Calculated properties

Ni(001) on In2O3(0001) (corundum structure) / r2SCAN+rVV10 with HSE06 band edges / n-type Schottky barrier: -0.545 eV
monolayer α-In2Se3 (tetrahedral In down) on ZrTe2 / r2SCAN+rVV10 with HSE06 band edges (remark: this method failed a lab check: a barrier's change between two contacts, against spectra) / n-type Schottky barrier: 1.04 eV / p-type Schottky barrier: 0.499 eV
cubic CdSe(110) with a fcc Al(111) overlayer / r2SCAN+rVV10 with HSE06 band edges (remark: this method failed a lab check: a barrier's change between two metals on one substrate) / n-type Schottky barrier: -0.145 eV / p-type Schottky barrier: 1.53 eV [expt.: Al on CdSe: Schottky barrier for electrons 0.36 eV (n-type)]
rhombohedral Al2O3(01-12) with a tetragonal TaO2(100) overlayer, coincidence cell 2 / r2SCAN+rVV10 with HSE06 band edges (remark: this method failed a lab check: a barrier's change between two metals on one substrate) / n-type Schottky barrier: 3.50 eV / p-type Schottky barrier: 4.69 eV
rhombohedral ScBO3(10-14) with a fcc Ag(111) overlayer / r2SCAN+rVV10 with HSE06 band edges (remark: this method failed a lab check: a barrier's change between two metals on one substrate) / n-type Schottky barrier: 2.00 eV / p-type Schottky barrier: 4.32 eV
SiO2(0001) (quartz type) covered by TiN(001) / r2SCAN+rVV10 with HSE06 band edges / n-type Schottky barrier: 0.706 eV
cubic SrS(100) with a tetragonal Ta4N5(001) overlayer / r2SCAN+rVV10 with HSE06 band edges (remark: this method failed a lab check: a barrier's change between two metals on one substrate) / n-type Schottky barrier: 0.528 eV / p-type Schottky barrier: 2.89 eV
V3Si–Ge(001) interface / r2SCAN with HSE06 band edges / n-type Schottky barrier: 0.641 eV / p-type Schottky barrier: 0.0121 eV
chalcopyrite CuInTe2(001) with an orthorhombic CuTe(001) overlayer / r2SCAN+rVV10 with HSE06 band edges (remark: this method failed a lab check: a barrier's change between two metals on one substrate) / n-type Schottky barrier: 0.0490 eV / p-type Schottky barrier: 0.782 eV
trigonal boria-type B2O3(01−11) covered by Mo(110) / r2SCAN+rVV10 with HSE06 band edges / n-type Schottky barrier: 3.26 eV
interface between Ge2Nb2O9 and 4H-SiC / r2SCAN with hybrid band edges (remark: a learned potential made the glass; this method failed a lab check: barrier for electrons) / ΔE_c (Ge2Nb2O9 relative to 4H-SiC): 0.0200 eV
trigonal Sm2O2S(0001) with a NaTl-type LiGa(111) overlayer / r2SCAN+rVV10 with HSE06 band edges (remark: this method failed a lab check: a barrier's change between two metals on one substrate; 4f levels left out) / n-type Schottky barrier: 0.629 eV / p-type Schottky barrier: 3.30 eV
rhombohedral Ba3Nb2O8(0001) with an antifluorite Rh2P(111) overlayer / r2SCAN+rVV10 with HSE06 band edges (remark: this method failed a lab check: a barrier's change between two metals on one substrate) / n-type Schottky barrier: 3.03 eV / p-type Schottky barrier: 3.16 eV
P63/mmc Cr2AlC(0001) on I-42m Cu2CdSnTe4(101) / r2SCAN+rVV10 with HSE06 band edges (remark: this method failed a lab check: a barrier's change between two metals on one substrate) / n-type Schottky barrier: 0.551 eV / p-type Schottky barrier: -0.0384 eV
trigonal BaMg2Sb2(10-11) with a tetragonal V5Si3(100) overlayer / r2SCAN+rVV10 with HSE06 band edges (remark: this method failed a lab check: a barrier's change between two metals on one substrate) / n-type Schottky barrier: 0.356 eV / p-type Schottky barrier: 0.810 eV
cubic AlAs(110) with a monoclinic HfTe3(001) overlayer / r2SCAN+rVV10 with HSE06 band edges (remark: this method failed a lab check: a barrier's change between two metals on one substrate) / n-type Schottky barrier: 1.73 eV / p-type Schottky barrier: 0.253 eV
monolayer GeS/WSi2(110) interface / r2SCAN+rVV10 with HSE06 band edges (remark: the sheet didn't stay whole; this method failed a lab check: a barrier's change between two contacts, against spectra) / n-type Schottky barrier: 0.899 eV / p-type Schottky barrier: 1.50 eV
orthorhombic BaGeO3(001) with a fcc Pd(100) overlayer, coincidence cell 2 / r2SCAN+rVV10 with HSE06 band edges (remark: this method failed a lab check: a barrier's change between two metals on one substrate) / n-type Schottky barrier: 2.21 eV / p-type Schottky barrier: 3.30 eV
orthorhombic TlI(001) with an orthorhombic AuSn4(110) overlayer / r2SCAN+rVV10 with HSE06 band edges (remark: this method failed a lab check: a barrier's change between two metals on one substrate) / n-type Schottky barrier: 0.801 eV / p-type Schottky barrier: 1.45 eV
rhombohedral ZnSnF6(01-12) with a fcc Cu(110) overlayer, coincidence cell 2 / r2SCAN+rVV10 with HSE06 band edges (remark: this method failed a lab check: a barrier's change between two metals on one substrate) / n-type Schottky barrier: 0.162 eV / p-type Schottky barrier: 6.16 eV
monolayer WS2 on 1T-TaS2 / r2SCAN+rVV10 with HSE06 band edges (remark: this method failed a lab check: a barrier's change between two contacts, against spectra) / n-type Schottky barrier: 1.40 eV / p-type Schottky barrier: 0.665 eV
monoclinic Ta2O5(100) with a tetragonal MoO2(101) overlayer / r2SCAN+rVV10 with HSE06 band edges (remark: this method failed a lab check: a barrier's change between two metals on one substrate) / n-type Schottky barrier: 1.28 eV / p-type Schottky barrier: 3.41 eV
rhombohedral RbSmSe2(10-14) with an orthorhombic ZrSi(111) overlayer / r2SCAN+rVV10 with HSE06 band edges (remark: this method failed a lab check: a barrier's change between two metals on one substrate; 4f levels left out) / n-type Schottky barrier: 0.845 eV / p-type Schottky barrier: 1.67 eV
monolayer PtSe2/Cu(110) interface / r2SCAN+rVV10 with HSE06 band edges (remark: this method failed a lab check: a barrier's change between two contacts, against spectra) / n-type Schottky barrier: 0.880 eV / p-type Schottky barrier: 0.861 eV
monolayer MoS2/ZrTe2 interface / r2SCAN+rVV10 with HSE06 band edges (remark: this method failed a lab check: a barrier's change between two contacts, against spectra) / n-type Schottky barrier: 0.816 eV / p-type Schottky barrier: 1.26 eV
rhombohedral KLaS2(10-14) with a cubic ScPt3(100) overlayer / r2SCAN+rVV10 with HSE06 band edges (remark: this method failed a lab check: a barrier's change between two metals on one substrate) / n-type Schottky barrier: 1.27 eV / p-type Schottky barrier: 2.18 eV
trigonal Ge2Sb2Te5(0001) with a cubic Nb3Sn(111) overlayer / r2SCAN+rVV10 with HSE06 band edges (remark: this method failed a lab check: a barrier's change between two metals on one substrate) / n-type Schottky barrier: -0.185 eV / p-type Schottky barrier: 0.518 eV
monolayer MoSSe (Se side down)/PdTe2 interface / r2SCAN+rVV10 with HSE06 band edges (remark: this method failed a lab check: a barrier's change between two contacts, against spectra) / n-type Schottky barrier: 1.08 eV / p-type Schottky barrier: 0.870 eV
Rh(001) on HfO2(110) (polar orthorhombic hafnia structure) / r2SCAN+rVV10 with HSE06 band edges / n-type Schottky barrier: 3.14 eV
Im-3m Nb(110) on Pm-3m LaAlO3(110) / r2SCAN+rVV10 with HSE06 band edges (remark: this method failed a lab check: a barrier's change between two metals on one substrate) / n-type Schottky barrier: 0.575 eV / p-type Schottky barrier: 4.29 eV
cubic GaP(110) with a tetragonal Co2B(101) overlayer / r2SCAN+rVV10 with HSE06 band edges (remark: this method failed a lab check: a barrier's change between two metals on one substrate) / n-type Schottky barrier: 1.23 eV / p-type Schottky barrier: 0.978 eV
spinel Co3O4(100) with a hexagonal WN(10-12) overlayer / r2SCAN+rVV10 with HSE06 band edges (remark: this method failed a lab check: a barrier's change between two metals on one substrate) / n-type Schottky barrier: 1.42 eV / p-type Schottky barrier: 1.78 eV